Simulation summary

monoclinic HfO2(010) between Pt(111) electrodes, Hf atom (bonded to 5 O at 2.06 to 2.25 Å and 2 Pt at 2.72 to 3.27 Å; 2.5 Å into the monoclinic HfO2(010) from the electrode's outer plane) in a stack | PBEsol ΔSCF on r²SCAN geometries (remark: atoms' shifts narrowly missed their lab check; one small model of the interface; the oxide's binding energies are probably too high) | EB^F(Hf 4f, solid) − EB^V(Hf 4f, HfF₄ gas): -8.99 eV
amorphous HfO2 between TiN(001) electrodes with 5.2 more O per nm², Hf atom (bonded to 7 O at 2.07 to 2.38 Å and 1 F at 2.61 Å; bonded to the added F; 3.4 Å into the amorphous HfO2 from the electrode's outer plane) at F on O's site (1.9 Å into the amorphous HfO2 from the electrode's outer plane) in a stack | LAK ΔSCF on r²SCAN geometries (remark: atoms' shifts narrowly missed their lab check; one small model of the interface; the stack has a lower, rebuilt form; a final state screened by an electron from the metal, up to 1 eV under the poorly screened one; the oxide's binding energies are probably too high) | EB^F(Hf 4f, solid) − EB^V(Hf 4f, HfF₄ gas): -7.97 eV